Simulation summary

According to G0W0@r2SCAN, tetragonal In3Li2Sn3 (I-4m2) (start: r²SCAN) has a lifetime of electrons at 2 eV by G0W0 of 20.1 fs, an inelastic mean free path of electrons at 2 eV by G0W0 of 11.2 nm, a lifetime of holes at 2 eV by G0W0 of 3.9 fs, an inelastic mean free path of holes at 2 eV by G0W0 of 2.2 nm and an inelastic mean free path of electrons at 5 eV by G0W0 of 2.4 nm.
According to r2SCAN+rVV10, monoclinic BiO6Sb3 (P21) has a calculated band gap of 2.31 eV.
According to Boltzmann equation in PET-MAD, on a structure that the potential relaxed and DFT didn't, tetragonal As2BaHg2 (I41/amd) (temperature: 300) has a mean lattice thermal conductivity at 300 K by the Boltzmann equation in a learned potential of 1.82 W/(m K), a lattice thermal conductivity in its best direction at 300 K by the Boltzmann equation in a learned potential of 2.22 W/(m K), a lattice thermal conductivity in its worst direction at 300 K by the Boltzmann equation in a learned potential of 1.01 W/(m K), a ratio of the best direction's lattice thermal conductivity to the worst's at 300 K by the Boltzmann equation in a learned potential of 2.20, a mean lattice thermal conductivity with one isotope of each element at 300 K by the Boltzmann equation in a learned potential of 1.84 W/(m K) and a mean width of the phonons, as a share of their frequency, at 300 K by the Boltzmann equation in a learned potential of 2.16 %.
At the r2SCAN, quasi-harmonic to first order level, tetragonal FGe4Na5O16Pr4 (I-4) shows a mean linear thermal expansion at 300 K by r2SCAN of 13.8 10⁻⁶/K, a mean linear thermal expansion from 300 to 1000 K by r2SCAN of 15.0 10⁻⁶/K, a mean Grüneisen parameter at 300 K by r2SCAN of 1.52 and a thermal pressure coefficient at 300 K by r2SCAN of 3.58 MPa/K.